Calculated properties

orthorhombic CaMoO3 (space group #74) by r2SCAN+rVV10 => magnetization M 0.00 μB/atom
triclinic MoS3 (space group #2) by r2SCAN+rVV10 (remark: the magnetic order is undecided) => magnetization M 0.00 μB/atom
CoV2N3 (space group R-3m) by PBEsol => magnetization M 0.00 μB/atom
monoclinic Ti9In3O2 (space group #12) by r²SCAN => magnetization M 0.00 μB/atom
rhombohedral Al7C (space group #166) by r²SCAN => magnetization M 0.00 μB/atom
cubic Hf2MnCo (space group #225) by r²SCAN => magnetization M 0.00 μB/atom
orthorhombic CrFeP2 (space group #31) by r²SCAN => magnetization M 0.79 μB/atom
tetragonal Be4ZrN4 (space group #87) by r²SCAN => magnetization M 0.00 μB/atom
LaScSiO5 (space group C2/c) by r²SCAN => magnetization M 0.00 μB/atom
triclinic Ca3TiO4 (space group #2) by r2SCAN+U (remark: the magnetic order is undecided) => magnetization M 0.08 μB/atom
monoclinic Mg3NbO5 (space group #12) by r²SCAN => magnetization M 0.00 μB/atom
monoclinic LiBi2VO6 (space group #9) by r2SCAN+rVV10 => magnetization M 0.00 μB/atom